formula	case	functional	remark	result
interstitial-type O defect near the boundary of non-crystalline SiO2 on non-crystalline InGaZnO4	1.6 Å into the amorphous SiO2 from interface 2, bonded to 2 O at charge +2, bonded to 2 Si at charge -2	DFT-HSE06	one site in one model; a metastable level; the defect moves or rebonds away from this site; not converged with the cell's size; this method missed its lab check; includes rebonding	vertical charge transition level above the VBM of amorphous InGaZnO4 (charge -1 → -2) 3.66 eV; relaxation energy after the vertical transition from charge -1 to -2 1.78 eV; vertical charge transition level above the VBM of amorphous InGaZnO4 (charge -2 → -1) 0.23 eV; relaxation energy after the vertical transition from charge -2 to -1 1.65 eV; mass-weighted displacement ΔQ between charge states -1 and -2 7.4 amu^½ Å
missing O atom near the interface of amorphous Al2O3 with amorphous InGaZnO4	4.3 Å into the amorphous Al2O3 from interface 1, at a site bonded to 4 Al	DFT-HSE06	one site in one model; one charge is only metastable; includes a wider rearrangement of the stack; a lower structure may be missing; this method missed its lab check; includes rebonding	vertical charge transition level above the VBM of amorphous InGaZnO4 (charge +1 → +2) 2.12 eV; relaxation energy after the vertical transition from charge +1 to +2 1.89 eV; mass-weighted displacement ΔQ between charge states +2 and +1 16.4 amu^½ Å